First-principles data

r2SCAN+rVV10 run on rhombohedral Ta₂BS₂ (0001) (space group R3̄m, No. 166) finished: surface energy = 0.21 J/m2
r2SCAN run on orthorhombic AlIr₂O₆ (space group Pbcn, No. 60) finished: net magnetic moment = 0.09 μB/atom
r2SCAN+rVV10 run on monoclinic SbAs₃Se₆ (001) (space group P2₁/m, No. 11) finished: surface energy = 0.20 J/m2
r2SCAN run on hexagonal HoIrPb (space group P6̄2m, No. 189) (remark: with spin-orbit coupling) finished: energy above competing phases = 33 meV/atom
the study of doping limits (r2SCAN, against HSE06's band edges) run on tetragonal Ca₁₅OsO₁₆ (space group P4/mmm, No. 123) finished: p-type doping limit above the valence-band top = -1.98 eV, n-type doping limit below the conduction-band bottom = 3.74 eV
r2SCAN run on Fe3Ni5Si (space group P4/mmm) finished: volume = 11.5 Å³/atom
r2SCAN+U+rVV10 run on monoclinic Cu₅ZnRuV₆O₂₃ (space group P2₁, No. 4) finished: calculated band gap = 0.96 eV
r2SCAN run on hexagonal Hf₂Pb (space group P6₃/mmc, No. 194) finished: shear modulus = 50 GPa, Young's modulus = 131 GPa